Computed values

At the r2SCAN with a full core hole level, an O atom (neighbours Ga at 1.83 Å (which has 4 O), Zn at 1.97 Å (5 O), In at 2.15 Å (5 O)) in melt-quenched amorphous InGaZnO4 (quench rate 3 K/ps) (defect-free, melt-quenched sample 6, broadened by 1 eV, energy scale aligned to the experimental peak of ZnO) (remark: not checked against measurements; a learned potential made the glass) shows an O K-edge XANES peak height (absolute cross section, peak 1 of 2) of 1.13 Mb and an O K-edge XAS intensity at the top of peak 2 of 2 (as a cross section) of 0.40 Mb.
According to DFT (r2SCAN), N on O's site near the interface of amorphous Al2O3 on amorphous InGaZn4O7 (0.0 Å into the amorphous Al2O3 from interface 1, at a site bonded to 2 Al + 2 Zn) (remark: one site in one model; a metastable level in HSE06; the glass itself may hold the carrier; the same calculation in HSE06 missed its lab check) has an ε(0/-1) − E_VBM, a-InGaZn4O7 of 0.60 eV.